According to rigid-ion Morse (force field), LiNbO3-type magnesium metatitanate (+2% (10-10) biaxial strain) has an energy difference ΔE with respect to the unstrained lattice of 9.073 meV per atom and an average of the two in-plane principal stresses (tension taken as positive) of 6.876 GPa. According to optPBE-vdW, monoclinic TeSe2 (space group C2/m, no. 12) (uniaxial [001] strain of +2%) has an energy difference ΔE with respect to the unstrained lattice of 1.422 meV per atom and a uniaxial stress (tension positive) of 0.808 GPa. According to rigid-ion Morse (force field), monoclinic ordered Mg0.5Zn0.5O (space group C2/m, no. 12) (uniaxial [010] strain of -2%) has an energy difference ΔE with respect to the unstrained lattice of 3.291 meV per atom and a uniaxial stress (tension positive) of -5.775 GPa. At the DFT (PBEsol) level, Mg2ZnN2 (space group I4/mmm) (-3.6% biaxial strain in the (100) plane) shows an energy difference ΔE with respect to the unstrained lattice of 36.77 meV per atom and an average of the two in-plane principal stresses (tension taken as positive) of -14.12 GPa. At the DFT (PBEsol) level, orthorhombic Sn2Si2CGe3 (space group Amm2, no. 38) (uniaxial [001] strain of -3%) shows an energy difference ΔE with respect to the unstrained lattice of 3.944 meV per atom and a uniaxial stress (tension positive) of -1.981 GPa. At the DFT (PBEsol) level, tetragonal BaCa4Cd (space group P4/mmm, no. 123) (-3% (001) biaxial strain) (remark: doubtful) shows an energy difference ΔE with respect to the unstrained lattice of 6.705 meV per atom. According to r²SCAN+D3(BJ), monoclinic AgAuCl4 (silver tetrachloroaurate) (space group C2/c, no. 15) (-2% (001) biaxial strain) has an energy difference ΔE with respect to the unstrained lattice of 1.178 meV per atom and an average of the two in-plane principal stresses (tension taken as positive) of -0.409 GPa. At the SevenNet-0 (machine-learned potential) level, Ga3AlAsSb3 (space group Pmm2) (-2.4% biaxial strain in the (100) plane) shows an energy difference ΔE with respect to the unstrained lattice of 8.048 meV per atom and an average of the two in-plane principal stresses (tension taken as positive) of -1.897 GPa. At the DFT (PBEsol) level, Mg2In3GaO8 (space group R-3m) (-3.6% biaxial strain in the (11-20) plane) shows an energy difference ΔE with respect to the unstrained lattice of 25.27 meV per atom and an average of the two in-plane principal stresses (tension taken as positive) of -9.198 GPa. According to MACE-MPA-0 (machine-learned potential), tetragonal Ba2IrO4 (space group I4/mmm, no. 139) (uniaxial [110] strain of -0.5%) has an energy difference ΔE with respect to the unstrained lattice of 0.159 meV per atom and a uniaxial stress (tension positive) of -0.644 GPa. At the DFT-LDA level, cubic ordered Mg0.25Zn0.75S (space group P-43m, no. 215) ((001) plane strained biaxially by -4.5%, remaining dimensions unchanged) shows an energy difference ΔE with respect to the unstrained lattice of 46.80 meV per atom and an average of the two in-plane principal stresses (tension taken as positive) of -9.382 GPa. At the rigid-ion Morse (force field) level, Mg3Zn4O7 (space group R3m) (+1% biaxial strain in the (0001) plane) shows an energy difference ΔE with respect to the unstrained lattice of 1.722 meV per atom and an average of the two in-plane principal stresses (tension taken as positive) of 2.313 GPa.